Computed values

intermediate in the gas-phase ligand metathesis Ta(CH3)Cl4 + Al(CH3)3 → Ta(CH3)2Cl3 + Al(CH3)2Cl, singlet, with both the old and the new bonds
functional: ωB97X-D3(BJ)
scissile Ta–Cl bond distance: 2.63 Å
Mayer bond order (MBO) of the Ta–Cl bond cleaved during the reaction: 0.47
scissile Al–C bond distance: 2.17 Å
Mayer bond order (MBO) of the Al–C bond cleaved during the reaction: 0.47
Ta-C bond distance (bond that forms during the reaction): 2.32 Å
Mayer bond order of the new Ta–C bond made by the reaction: 0.73

pre-reactive complex for gas-phase ligand exchange between TaH(CH3)3Cl and BH3 to form TaH2(CH3)3 and BH2Cl, singlet
functional: ωB97X-D3(BJ)
scissile Ta–Cl bond distance: 2.31 Å
Mayer bond order (MBO) of the Ta–Cl bond cleaved during the reaction: 1.12
scissile B–H bond distance: 1.26 Å
Mayer bond order (MBO) of the B–H bond cleaved during the reaction: 0.61
Ta-H bond distance (bond that forms during the reaction): 2.02 Å
Mayer bond order of the new Ta–H bond made by the reaction: 0.32